HSE06 ΔSCF on r²SCAN+rVV10 geometries run on hydroxylated monoclinic ZrO2(-111), with 4.5 bridging OH per nm², surface Zr atom (bonded to 6 O, and to S of the adsorbate; 1.6 Å below the adsorbate-free surface's top heavy atom) beside intact adsorbed PhSH, coverage 0.75 per nm² (remark: its lab check passed, but had no case like this; its calibration, in a metal, may not carry over; at best metastable, as a reacted form is lower; less sure for a transition metal in a compound) finished: Zr 3d5/2 core ionization energy (relative to the vacuum level of the surface with no adsorbate, calibrated using one experimental peak) = 185.80 eV